First-principles data

Q: What does optB86b-vdW give for the AbBcBbA BcCaCcB to AbBcBbA CaAbAaC sliding transition of a parallel MoSi2N4 bilayer (4 GPa pressure applied perpendicular to the layers, first letter is the lowest site, anion sites in capitals) (remark: not checked against measurements; this method probably binds layers somewhat too strongly)?
A: The interlayer sliding barrier is 25.35 meV per unit cell and the area-normalized sliding barrier is 3.474 meV/Å².